compound, symmetry, case, functional, remark, result
rubidium iron arsenide (RbFe2As2), #139, "(101) slab, 7.2 Å film", PBEsol, -, electronic DOS in a window of about ±0.2 eV centered on the Fermi energy 0.822 states/eV per atom; degree of spin polarisation around EF -50.94 %; largest on-site spin moment 2.174 Bohr magnetons
SrSbBr(100) slab, #43, 6.2 Å film, rSCAN, doubtful: it includes the strain energy of another functional's geometry, surface formation energy -0.36 J m-2
FeCo2Si, Fm-3m, "neutral Si-on-Fe antisite, 32-atom cell, from the pure elements", PBEsol, -, ΔEf -0.62 eV
titanium niobium nitride (TiNbN2), #187, "neutral vacant Ti site, 36-atom cell, from the pure elements", MACE-MPA-0 (machine-learned potential), -, ΔEf 3.31 eV
full-Heusler NbFe2Al, -, "neutral vacant Nb site, 32-atom cell, from the pure elements", optB86b-vdW, -, ΔEf 4.72 eV
Mn, Fm-3m, "neutral C interstitial, 27-atom cell, from the pure elements", SevenNet-l3i5 (machine-learned potential), -, ΔEf 0.17 eV
SnGeO4, P21/c, "(001) surface, 4.9 Å film", PBEsol, -, EA 6.30 eV
Al4B4As5PSb2, P1, -, SevenNet-0 (machine-learned potential), -, atomic volume 19.0 Å³ per atom
antifluorite sodium oxide(111) slab, -, 19.2 Å film, LDA, doubtful: it includes the strain energy of another functional's geometry, surface formation energy 0.48 J m-2
SnSi3, Pmn21, "(100) surface, 10.1 Å film, hydrogen-capped", PBEsol, -, ionization potential 4.60 eV
ordered In0.5Ga0.5Se, #8, "freestanding sheet, 2 layers", HSE06@PBE, -, calculated minimum direct band gap 1.901 eV
Sn5SiC6, P31m, "P substituting for C (site 3 of 3), 1 in 18", SevenNet-0 (machine-learned potential), -, substitution energy E_sub -0.36 eV
Ga3Al3As4P2, #1, -, PBEsol, -, static dielectric constant 12.8
insizwaite (platinum dibismuthide), -, -, AM05, -, electronic DOS in a window of about ±0.4 eV centered on the Fermi energy 0.360 states/eV per atom
SnGe7SSe7, Pm, "neutral Ge interstitial, 32-atom cell, from the pure elements", LAK, doubtful: it includes the strain energy of another functional's geometry, ΔEf 2.73 eV
intermetallic CoNiIn2, #123, -, PBE, -, net magnetization 0.15 μB/atom
A-type scandia(0001) slab, -, 11.1 Å film, PBE, -, EA 3.05 eV
Cd6Se5Te, #146, "neutral vacant Se site (site 3 of 3), 24-atom cell, from the pure elements", PBEsol, -, ΔEf 2.73 eV
Zn3NiTiSiO8, #160, -, rigid-ion Morse (force field), -, transverse acoustic velocity vT in polycrystalline form 3.959 km s⁻¹; θD from the mean sound velocity 610.5 K
B2 IrAl(110) slab, -, 4.2 Å film, LDA, -, surface formation energy 2.51 J m-2
indium aluminum arsenide (In2AlAs3), #9, "(010) slab, 6.4 Å film", PBE, -, surface formation energy 0.58 J m-2
indium gallium phosphide (In5GaP6), #6, "substitutional Zn on the In site (site 1 of 5), 1 in 10", LDA, -, substitution energy E_sub 0.51 eV
monoclinic copper germanium sulfide(010) slab, -, 16.7 Å film, PW91, -, EA 4.66 eV
Sb4Se3Te3, Pm, -, PBE+D3(BJ), -, hole conductivity effective mass (directional harmonic mean) 0.386 m_0
tin lead sulfide (SnPb2S3), #139, -, PBE, doubtful: the gap is so narrow that the bands may be crossed or inverted, calculated minimum direct band gap 0.071 eV
NbReS4, -, "Ta substituting for Nb in a sheet, 25% Ta", SCAN, -, ionization potential 5.97 eV
titanium tantalum sulfide (TiTaS2), #44, "(100) slab, 4.9 Å film", PET-MAD-S 1.6 (machine-learned potential), -, surface formation energy 1.35 J m-2
Nb2O5, P21/m, -, PBE, doubtful, hole conductivity effective mass (directional harmonic mean) 3.741 m_0
CuAl6, C2/m, "neutral Cu vacancy, 35-atom cell", PBEsol, -, electronic DOS in a window of about ±0.4 eV centered on the Fermi energy 0.405 states/eV per atom
mercury zinc telluride (Hg2ZnTe3), #44, "(010) slab, 13.3 Å film", HSE06, -, EA 4.06 eV
sodium lithium rhodium oxide (NaLi2Rh3O6), #12, -, PBE, -, atomic volume 10.2 Å³ per atom
rhombohedral bismuth ferrite, #161, "substitutional Ge on the Bi site, 1 in 6", PBEsol, doubtful, net spin magnetic moment per cell 0.416 Bohr magnetons; largest on-site spin moment 3.637 Bohr magnetons